* initially bare amorphous InGaZnO4, after adsorbing 3.4 HF per nm², removal of one surface atom as ZnF2(g), 1.16 nm² cell: HSE06//r²SCAN+rVV10 (remark: not checked against measurements; a rebuilt layer, which a real surface needn't reach; an upper bound; one patch of a glass that a learned potential made) removal energy (at the easiest site found, with any ligands taken from the surface) 3.66 eV
* O vacancy with 2 N in place of 2 O beside it near the interface of amorphous Al2O3 on β-Ga2O3(-201), 1.1 Å into the a-Al2O3 from interface 1: hybrid DFT (HSE06) (remark: one site in one model; a metastable level; involves a charge at which two N have bonded as N2 or its anion; the defect moves or rebonds away from this site; includes a wider rearrangement of the stack; this method missed its lab check) transition level above valence band of β-Ga2O3 (+2/+1) 3.29 eV
* Si(111), with one F on each top Si atom, after adsorbing 3.5 F per nm², removal of one surface atom as SiF4(g), 1.15 nm² cell: HSE06//r²SCAN+rVV10 (remark: not checked against measurements; a rebuilt layer, which a real surface needn't reach; an upper bound) removal energy (at the easiest site found, with any ligands taken from the surface) 1.73 eV
* Na interstitial in a-HfO2, charge state q = +1, electron chemical potential at midgap, average over the cells' most stable sites: PBEsol on r²SCAN geometries (remark: not checked against measurements; a learned potential made the glass; the glass settled further in some cells) solution energy (against bulk Na) -1.48 eV, solution energy (against a free Na atom) -2.64 eV
* ZrSiO4 (I41/amd), F on O's site next to La on Zr's site, charge +1, spin 1/2, about C1 symmetry: PBEsol on HSE06 geometries (remark: the defect's images may have set the spin's place) net spin on all the F atoms 0.00 electrons, net spin on all the La atoms 0.01 electrons, net spin on all the O atoms 1.02 electrons, net spin on all the Si atoms -0.01 electrons, net spin on all the Zr atoms -0.02 electrons
* AlN, Zn on the Al site neighboring Zr on the Al site (Zn_Al–Zr_Al), charge +1, spin 1/2, about Cs symmetry, nucleus: Al with 4 N at 1.87 to 1.90 Å, 1.9 Å from the atom with the most spin: r²SCAN on HSE06 geometries quadrupole coupling eQVzz/h of ²⁷Al 4.25 MHz, net spin on the atom (in its Voronoi cell) -0.003 electrons
* α-Al2O3, interstitial Fe (Fe_i), charge +2, atom: O with 4 Al at 1.89 to 2.06 Å and 1 Fe at 1.95 Å, 2.0 Å from the defect: HSE06 ΔSCF on r²SCAN geometries (remark: such values missed their lab check; the ground state's spin is unsure) core-level O 1s binding-energy shift (relative to the perfect crystal) 1.32 eV
* hydroxylated α-quartz SiO2(0001) (9.7 geminal silanols/nm²), etch step (*O)2SiCl2 + HCl(g) → (*O)SiCl3 + *OH (HCl breaking the Si-O back bond), 1.44 nm² slab model: RPBE//r²SCAN+rVV10 (remark: not checked against measurements) adsorption energy before reaction (negative if bound) 0.05 eV, reaction energy (from the separated reactants to the product) 1.20 eV, reaction energy (from the separated reactants to the product, at the best site found) 0.59 eV
* gas-phase reaction YCp2Br → YCp2 + Br: a collision-limit estimate on CCSD(T)//PBE0-D3(BJ) (remark: not checked against measurements; the program warned about an electronic state) log10 of an upper bound on the high-pressure rate constant in s⁻¹ (200 °C) -36.3, log10 of an upper bound on the high-pressure rate constant in s⁻¹ (300 °C) -27.1, log10 of an upper bound on the high-pressure rate constant in s⁻¹ (400 °C) -20.6
* amorphous In-Zn oxide (In:Zn = 1:2), O atom (bonded to 2 In and 1 Zn; 3.09 Å from the defect) at interstitial H (charge -1; as H on metal; nearest metals Zn at 1.7 Å, In at 2.0 Å, Zn at 2.7 Å, In at 2.8 Å and Zn at 2.9 Å): LAK on r²SCAN geometries (remark: such values missed their lab check; a learned potential made the glass; usually not the lowest form at this charge; includes a lasting rearrangement of the glass) quadrupole coupling C_Q of ¹⁷O 3.12 MHz
* Ge(100)-(2×1), with one H on each dimer atom, after adsorbing 2.3 HCl per nm², removal of one surface atom as GeH2(g), 1.28 nm² cell: rev-vdW-DF2//r²SCAN+rVV10 (remark: not checked against measurements; a rebuilt layer, which a real surface needn't reach; an upper bound) removal energy (at the easiest site found, with any ligands taken from the surface) 2.40 eV
* amorphous In-Zn oxide (In:Zn = 5:1), O atom (bonded to 4 In; 2.99 Å from the defect) at an O vacancy holding two H (charge 0; as two H on metals; the missing O was bonded to 3 In; nearest metals In at 2.0 Å, In at 2.3 Å, In at 2.5 Å, Zn at 2.9 Å and In at 3.4 Å): DFT (r2SCAN) (remark: such values missed their lab check; a learned potential made the glass) quadrupole coupling C_Q of ¹⁷O 1.79 MHz, field-gradient asymmetry η 0.31
* amorphous Ga-Zn-O with Ga:Zn = 2:1, O atom (of a hydroxyl; neighbours Ga at 2.03 Å (which has 5 O), Ga at 2.04 Å (5 O), Zn at 2.11 Å (4 O); H at 0.975 Å; 0.97 Å from the defect) at an O vacancy holding two H (charge +2; as one H on metal and a hydroxyl; the missing O was bonded to 2 Ga and 1 Zn; nearest metals Zn at 1.7 Å, Ga at 1.8 Å, Ga at 3.1 Å, Ga at 3.3 Å and Ga at 3.3 Å): HSE06 on r²SCAN geometries (remark: such values missed their lab check; a learned potential made the glass; includes a lasting rearrangement of the glass) quadrupole coupling C_Q of ¹⁷O -4.99 MHz, field-gradient asymmetry η 0.54
* cod adsorbed on Al/Cu-terminated θ-CuAl2(101), cod: 1,5-cyclooctadiene: optB88-vdW//rev-vdW-DF2 (remark: the same calculation in rev-vdW-DF2 missed its lab check) adsorption energy (negative if bound) -0.77 eV, formation energy (against CH4(g) and H2(g)) 7.35 eV
* gaseous CH2=CF, name: 1-fluorovinyl radical: binary-encounter-Bethe (BEB) theory on G0W0 levels//ωB97X-D3(BJ) (remark: not checked against measurements) electron-impact ionization rate coefficient (Maxwellian electrons, kT = 2 eV) 9.1e-17 m³/s, electron-impact ionization rate coefficient (Maxwellian electrons, kT = 3 eV) 8e-16 m³/s, electron-impact ionization rate coefficient (Maxwellian electrons, kT = 5 eV) 5.6e-15 m³/s, electron-impact ionization rate coefficient (Maxwellian electrons, kT = 10 eV) 3.2e-14 m³/s
* freestanding rutile-type TiO2 (P42/mnm) nanosheet with (110) faces and a thickness of 6 cation layers, unterminated 2×1 slab cell, 38 Å², 1 Al replacing Ti with 1 H at interstitial sites, dopants in the middle of the slab: r²SCAN+rVV10 (remark: not checked against measurements) solution energy (taking up corundum and H2O and giving off rutile TiO2) -0.016 eV per Al, magnitude of the change on doping in the vacuum-level step 0.20 eV
* adjacent Nb-on-W and P-on-Se substitution pair in suspended monolayer 2H-WSe2: rev-vdW-DF2 most stable charge with Fermi level in mid gap -1 e
* Al2SiO5 (amorphous), reaction Al-O + NH3 → Al-NH2 + H-O of one molecule with one Al-O bond, attack on the Al of an AlO4 unit at one 1.7 Å bond chosen for a low saddle point, leaving O shared by 2 Al with a bridging angle of 126°: rev-vdW-DF2 on r²SCAN+rVV10 geometries (remark: the same calculation in r2SCAN+rVV10 missed its lab check on reaction energies; a learned potential made the glass; other bonds change too; the search is unsure in glasses with a metal; the attacked bond doesn't fully break) reaction energy (from the free gas and the empty glass, negative if favourable) -0.66 eV
* rutile SnO2, Ga on the Sn site neighboring Nb on the Sn site (Ga_Sn–Nb_Sn), charge +1, spin 1/2, about Cs symmetry, nucleus: Sn with 6 O at 2.05 to 2.09 Å, 4.85 Å from the atom with the most spin, mean of 2 alike: hybrid DFT (HSE06) (remark: the isotropic part lacks core polarization) principal ¹¹⁹Sn hyperfine value (smallest in size) 11.3 MHz, principal ¹¹⁹Sn hyperfine value (middle in size) 13.2 MHz, principal ¹¹⁹Sn hyperfine value (largest in size) 13.3 MHz
* aqueous cleavage of the Si-C bond of Si(OH)-CH2 at a corner of the cage Si4(CH2)6, whose other corners bear H (a cluster model of SiC) by water, 3 further explicit waters, in pure water, a second alternative to the lowest path found, direct path with no adduct: PBE0-D3(BJ)/SMD//B3LYP-D4 (remark: this method missed its lab check) Gibbs energy barrier at 25 °C (largest rise from the reactants or any minimum reached first) 200.0 kJ/mol
* gas-phase silylation Ir(Me-amd)(CO)2 + Si2H6 → Ir(SiH3)(CO)2 + SiH3N(C(CH3)(NCH3))(CH3), Me-amd: N,N'-dimethylacetamidinate: ωB97M-V//ωB97X-D3(BJ) (remark: not checked against measurements) reaction enthalpy at 298 K 59.9 kJ/mol, Gibbs energy of reaction at 100 °C and 1 bar 51.9 kJ/mol, Gibbs energy of reaction at 200 °C and 1 bar 49.3 kJ/mol, Gibbs energy of reaction at 300 °C and 1 bar 46.8 kJ/mol, Gibbs energy of reaction at 400 °C and 1 bar 44.2 kJ/mol
* Si-Si oxidation in SiF3-Si(SiH3)(GeH3)2 (SiGe model cluster) by H2O2(aq), stepwise oxidation mechanism, 3 additional explicit waters, etchant concentration 1 mol/L: ωB97M-V/C-PCM//B3LYP-D4 (remark: this method missed its lab check) Gibbs energy barrier at 25 °C (largest rise from the reactants or any minimum reached first) 76.3 kJ/mol, log10 of the Eyring rate per bond in s⁻¹ (25 °C, 1 mol/L of etchant) -0.6
* a shorted capacitor of wurtzite Al0.67Sc0.33N (0001) between Ti-ended TiN(111) electrodes, 8 cation planes thick, ordered alloy with zigzag chains of the rarer cation, rock-salt TiN strained to fit the film, abrupt single-domain model, with Ru in place of the metal of the electrode's first plane at its top interface, polarized toward the top interface, planes counted from the interface that the polarization points away from: r²SCAN+rVV10 (remark: not checked against measurements; the electrode is strained by up to 5.6%) mean cation Bader charge in cation plane 1 2.14 e, mean cation Bader charge in cation plane 2 2.23 e, mean cation Bader charge in cation plane 3 2.23 e, mean cation Bader charge in cation plane 4 2.22 e, mean cation Bader charge in cation plane 5 2.22 e, mean cation Bader charge in cation plane 6 2.23 e
* Ir (fcc) sigma-3 (112)[1-10] symmetric tilt grain boundary containing Ge, solute coverage of one atom per 0.72 nm²: DFT (r2SCAN) (remark: not checked against measurements) free-surface segregation energy from a substitutional site in bulk Ir (negative if bound) (solute at its most stable site on either fracture surface) -2.58 eV
* amorphous Ru60Mo15N25, melt-quenched: DFT (PBEsol) (remark: a learned potential made the glass) density of states at the Fermi level 0.75 states/(eV atom)
* O_C with added H near the interface of SiO2 on the 4H polytype of SiC, (11-20) face, d = 2.5 Å into 4H-SiC from interface 1: hybrid DFT (HSE06) (remark: one site in one model; one charge is only metastable; includes a wider rearrangement of the stack; this method missed its lab check) transition level above valence band of 4H-SiC (+2/+1) -0.24 eV
* Ti-substituted Pca2₁ Hf0.75Zr0.25O2, 6.25% of cation sites, no applied stress, random alloy modelled by one Hf23Zr7Ti2O64 SQS, single-domain, axis convention: 1 the longest axis, 3 parallel to P on the fluorite-referenced branch: DFT (r2SCAN) (remark: not checked against measurements) elastic constant C44 90 GPa, elastic constant C55 79 GPa, elastic constant C66 126 GPa
* (001) facet of monoclinic ZrO2 hydroxylated to 7.5 bridging OH sites per nm², band of the bend of OH bonded to two Zr (the 3rd highest in wavenumber of 4 such; 3 modes per cell) at the reacting site before the step O-H* + SiMe3(NMe2) → O-SiMe3* + HNMe2, A_cell = 1.1 nm²: r²SCAN+rVV10 (remark: not checked against measurements; less sure, as it couples to atoms that were held) infrared intensity (per cell, field normal to the surface) 70 km/mol
* zinc-blende InP (F-43m), Ag on In's site, in its lowest form at each charge: DD-r²SCAN lowest principal value of the elastic dipole (positive if it expands the crystal) (charge -1, Fermi level at the valence band top) -6.5 eV, middle principal value of the elastic dipole (positive if it expands the crystal) (charge -1, Fermi level at the valence band top) -0.2 eV, highest principal value of the elastic dipole (positive if it expands the crystal) (charge -1, Fermi level at the valence band top) -0.2 eV
* alpha-PdCl2(110), reaction Pd(OCH3)2* → Pd vacancy + Pd(OCH3)2(g) at a top Pd atom (originally bonded to 4 Cl), A = 1.55 nm² per surface cell: HSE06-D3(BJ)//r²SCAN+rVV10 (remark: not checked against measurements) desorption energy of the etch product 5.33 eV
* HfZrO4 (P-1), Ce on Hf's site, an ordered alloy: DD-RSH-CAM (remark: less sure for a partly filled d or f shell; not checked against measurements) transition level above valence band (0/-1) 4.39 eV, transition level below conduction band (0/-1) 2.14 eV
* amorphous InGaZn4O7 capped with amorphous HfO2, added F atom (bonded to 3 Hf at 2.17 to 2.37 Å; 1.8 Å into the amorphous HfO2 from the interface) at an O vacancy with added F (charge +1; 1.8 Å into the amorphous HfO2 from the interface) in a stack: PBEsol ΔSCF on HSE06 geometries (remark: atoms' shifts narrowly missed their lab check; one small model of the interface) core-level F 1s binding energy (on a scale that puts the mean O 1s line of the amorphous HfO2 at 531 eV, calibrated to one measured line of each element) 686.67 eV